Simulation summary

Q: What does PBEsol give for Si: silicon with 4 Si added, in charge state +2, structure f077d5?
A: The energy from the start is 0.22 eV.